Simulation summary

| Formula | Symmetry | Functional | Lowest optical vibration at Γ in either order [cm⁻¹] | Spin-phonon shift at Γ [cm⁻¹] |
|---|---|---|---|---|
| 12R-Rb2LiFeF6 | - | r2SCAN+U | 56 | 0 |
| cesium iron fluoride (CsFeF3) | C2/c | r2SCAN+U | 46 | 2 |